DFT results

ordered Ga0.25Al0.75P in P-43m, Fe substituting for Ga (Fe_Ga), ordered alloy, chemical potentials referenced to the elemental phases / r2SCAN with HSE06 band edges (remark: not checked against measurements) / formation energy with Fermi level in mid gap: 1.65 eV / most stable charge with Fermi level in mid gap: 0.00 e
α-Al2O3 in R-3c, C on Al's site next to Mg on Al's site, charge +3, spin 3/2, about C1 symmetry, nucleus: C with 3 O at 1.28 to 1.31 Å, part of the defect, 2.8 Å from the atom with the most spin / HSE06 (remark: the ground state is unsure) / principal ¹³C hyperfine value (smallest in size): -0.59 MHz / principal ¹³C hyperfine value (middle in size): -0.72 MHz / principal ¹³C hyperfine value (largest in size): 0.93 MHz / core-polarization part of the isotropic ¹³C hyperfine coupling: -0.21 MHz